When the recoil ejection of Pd from the surface of bare Pd(110) slab (outermost Pd atom (7 Pd–Pd bonds to the surface) given a recoil energy of 5.061 eV along the outward normal, 0.86 nm² cell, 0 K, single trajectory) is calculated with r2SCAN molecular dynamics, the sphere-integrated magnetic moment on the Pd after 17.2 fs is 0.35 Bohr magnetons, the sphere-integrated magnetic moment on the Pd after 36.91 fs is 0.27 Bohr magnetons, the sphere-integrated magnetic moment on the Pd after 59.46 fs is 0.24 Bohr magnetons, the sphere-integrated magnetic moment on the Pd after 81.36 fs is 0.22 Bohr magnetons, the sphere-integrated magnetic moment on the Pd after 113 fs is 0.20 Bohr magnetons and the sphere-integrated magnetic moment on the Pd after 148.98 fs is 0.16 Bohr magnetons.